1. orthorhombic perovskite bismuth indate (1 0 0) surface (Pna2<sub>1</sub>, no. 33): r2SCAN surface energy σ 0.92 J m-2